WTi2S6 (space group P-31m) by HSE06 hybrid DFT → calculated band gap 0.0 eV
MgTaCo2 (space group Fm-3m) by r2SCAN meta-GGA → formation energy -0.1 eV per atom
LaFe (space group Cmcm) by MACE-MPA-0 (machine-learned potential) (remark: without LO-TO splitting) → highest zone-center phonon 140 cm⁻¹
ScBiSb2S3Te3 (space group Pm) by MN12-SX → calculated band gap 1.0 eV
Sc5BiSe4 (space group Immm), -1% biaxial strain parallel to (001) by r2SCAN meta-GGA → calculated band gap 0.0 eV
Tl2YBiS4 (space group P2/m) by AM05 → elastic Debye temperature 222.2 K
CsDyO2 (space group R-3m) by HSE06 hybrid DFT → magnetic moment 1.2 μB per atom
FeB (space group Pnma), up-down-up-down spin configuration by MS1 → magnetic moment 0.0 μB per atom; vs experiment: FeB (Pnma): saturation moment per atom 0.56 μB (extrapolated to 0 K)